Relaxed structures from a DFT study of the reaction TiCpCl3* → Ti(cyclo[CCHCHCHCH])Cl3* + H* on Al-terminated Al3Ti(110) precovered with 5.0 C2H5 per nm²

They can include metastable forms and reference structures, such as a clean host or a free molecule. Learned potentials proposed many of the starting structures, and made any amorphous part.

A slab (Al66C14H35Ti18), relaxed in rev-vdW-DF2 with the first 48 atoms held:
133
Lattice="10.842 0 0 -2.7105 12.9145 0 0 0 27.5" pbc="T T F"
Al 1.355 2.152 6
Al 4.066 2.152 6
Al 6.776 2.152 6
Al 9.487 2.152 6
Al -1.355 6.457 6
Al 1.355 6.457 6
Al 4.066 6.457 6
Al 6.776 6.457 6
Al -1.355 10.762 6
Al 1.355 10.762 6
Al 4.066 10.762 6
Al 6.776 10.762 6
Al 0 0 7.355
Ti 2.711 0 7.355
Al 5.421 0 7.355
Ti 8.132 0 7.355
Ti 0 4.305 7.355
Al 2.71 4.305 7.355
Ti 5.421 4.305 7.355
Al 8.132 4.305 7.355
Al 0 8.61 7.355
Ti 2.711 8.61 7.355
Al 5.421 8.61 7.355
Ti 8.131 8.61 7.355
Al 1.355 2.152 8.71
Al 4.066 2.152 8.71
Al 6.776 2.152 8.71
Al 9.487 2.152 8.71
Al -1.355 6.457 8.71
Al 1.355 6.457 8.71
Al 4.066 6.457 8.71
Al 6.776 6.457 8.71
Al -1.355 10.762 8.71
Al 1.355 10.762 8.71
Al 4.066 10.762 8.71
Al 6.776 10.762 8.71
Ti 0 0 10.066
Al 2.711 0 10.066
Ti 5.421 0 10.066
Al 8.132 0 10.066
Al 0 4.305 10.066
Ti 2.71 4.305 10.066
Al 5.421 4.305 10.066
Ti 8.132 4.305 10.066
Ti 0 8.61 10.066
Al 2.711 8.61 10.066
Ti 5.421 8.61 10.066
Al 8.131 8.61 10.066
Al 1.351 2.151 11.284
Al 9.485 6.453 11.281
Al 6.778 2.141 11.44
Al 4.061 6.475 11.439
Al 6.773 10.749 11.357
Al 1.364 10.775 11.375
Al 4.064 10.76 11.391
Al 9.505 2.124 11.451
Al 4.04 2.189 11.47
Al 6.803 6.426 11.458
Al 1.332 6.475 11.457
Al -1.353 10.764 11.465
Ti 2.713 0.01 12.74
Ti -0.001 4.285 12.715
Ti 2.704 8.632 12.735
Ti 5.423 12.876 12.736
Ti 5.42 4.321 12.751
Ti 8.133 8.601 12.752
Al 8.135 12.845 12.92
Al 5.419 0.096 13.007
Al 8.133 4.181 12.955
Al 2.709 4.42 12.973
Al 5.424 8.495 12.969
Al -0.006 8.674 12.987
Al 1.366 2.146 13.846
Al 9.484 6.448 13.834
Al 4.058 10.749 14.032
Al 6.734 10.713 13.985
Al 1.382 10.788 14.008
Al 1.307 6.497 14.249
Al 6.783 2.131 14.282
Al 9.536 2.061 14.262
Al 4.019 2.216 14.264
Al 6.816 6.329 14.268
Al 4.072 6.458 14.312
Al -1.365 10.793 14.342
H 2.589 3.464 16.007
H 8.412 5.314 16.004
H 0.226 1.172 16.146
C 3.489 2.833 16.144
C 10.161 1.806 16.193
C 7.49 5.911 16.156
C 0.799 6.576 16.227
C 4.185 7.146 16.243
H 5.08 7.794 16.239
C 6.809 1.999 16.317
H 3.336 7.846 16.309
H -0.237 8.491 16.26
C -1.51 11.127 16.339
H -0.107 5.966 16.385
H 4.915 12.879 16.448
H 5.863 0.029 16.5
H 4.277 3.538 16.455
H 0.367 3.705 16.497
H 7.228 11.716 16.517
H -1.111 12.147 16.474
H 6.775 5.192 16.59
H 9.409 1.184 16.703
H 7.709 2.52 16.677
H 5.958 2.568 16.717
H 8.452 7.81 16.659
H 1.472 8.616 16.692
C 6.776 0.556 16.827
H 1.6 6.049 16.771
C 0.579 7.977 16.792
H -0.796 10.457 16.846
H 2.419 1.097 16.933
H 7.528 9.997 16.87
C -0.388 3.075 16.994
C 7.946 11.011 16.976
H 9.553 3.698 17.12
C 7.774 7.069 17.112
C 3.232 1.782 17.222
H 4.118 1.161 17.418
H 6.854 7.603 17.393
H 3.335 5.55 17.495
H 5.096 5.58 17.485
C 4.204 6.222 17.461
H 6.805 0.508 17.93
H 0.307 7.953 17.861
H -0.008 2.844 18.005
H 8.247 6.722 18.047
H 7.96 11.246 18.055
H 2.939 2.248 18.179
H 4.2 6.804 18.399
